Compound & System & Method & Remark & Arrhenius parameter E_a for the rate constant from the adsorbed state at 250 °C [eV] & lg(k/s⁻¹) for the reaction starting from the adsorbed state, 250 °C & Common logarithm of the rate coefficient for the reverse process (per second) at 250 °C & Base-10 logarithm of the reactive sticking coefficient, 250 °C \\
\hline
SiOCH model surface of methylated a-SiO2 (2.8 Si-CH3/nm², 1.4 OH/nm²) & reaction O-H* + SiMe2(C2H4CF3)(NMe2) → O-SiMe2(C2H4CF3)* + HNMe2 (SiMe2(C2H4CF3)(NMe2) = (dimethylamino)dimethyl(3,3,3-trifluoropropyl)silane), supercell area 1.45 nm², p_gas = 10 Pa & transition-state theory on optB88-vdW//r²SCAN+rVV10 & r2SCAN+rVV10 missed its lab check on sticking probabilities; one patch of a glass that a learned potential made; the slab may have a lower form & 0.48 & 6.7 & -0.9 & -2.0 \\